A Zn atom (bonded to 4 O; 3.66 Å from the defect) at an O vacancy holding one H (charge -1; as H on metal; the missing O was bonded to 3 In and 1 Zn; nearest metals In at 1.8 Å, In at 2.2 Å, Zn at 2.2 Å, In at 2.3 Å and Zn at 3.7 Å) in amorphous In-Ga-Zn-O (In:Ga:Zn = 2:1:2) was studied in r2SCAN (remark: not checked against measurements; a learned potential made the glass; it may ionize in a larger cell; metals trap two of the electrons, and in HSE06 such forms are almost never as stable as charge +1; without the cell's charged background, about 0.2 eV higher per unit of positive charge; with the core hole its sign may differ), where its initial-state Zn 1s binding-energy shift (relative to its element's mean in the defect-free film) equals 0.08 eV and its initial-state Zn 1s binding-energy shift (relative to the same atom without the defect) equals 0.04 eV. Within rev-vdW-DF2, the reaction Co(tmeda)* → Co(CH3N(CH2)CH2CH2N(CH3)CH3)* + H* on Co/Si-terminated CoSi2(110) (tmeda: tetramethylethylenediamine) (remark: this method puts whole depositions too far uphill) is found to have a reaction energy (each species adsorbed separately) of -0.03 eV. Within RPBE at r2SCAN's lattice, a C-on-As substitution in B3 aluminum arsenide (charge -1, Td symmetry, local vibrational mode: the 3rd highest of 4, mostly of atoms other than the defect's C, degenerate, in a phonon gap) (remark: its lab check passed, but had no case like this) is found to have a harmonic wavenumber (64-site cell, one k-point) of 291 cm-1. A Ga atom (with a share of the trapped electrons; neighbours O at 1.88, 1.90 and 1.94 Å; H at 1.96 Å; nearest metal In at 2.74 Å; 1.61 Å from the defect) at an O vacancy holding one H (charge -1; as H on metal; the missing O was bonded to 2 In and 2 Ga; nearest metals Ga at 1.6 Å, In at 2.1 Å, Ga at 2.2 Å, In at 2.8 Å and Zn at 3.4 Å) in amorphous In-Ga-Zn-O (In:Ga:Zn = 3:2:1) was studied in LAK ΔSCF on r2SCAN geometries (remark: not checked against measurements; a learned potential made the glass; it may ionize in a larger cell; metals trap two of the electrons, and in HSE06 such forms are almost never as stable as charge +1; without the cell's charged background, about 0.2 eV higher per unit of positive charge), where its core-level Ga 2p binding-energy shift (relative to its element's mean in the defect-free film) equals -0.49 eV.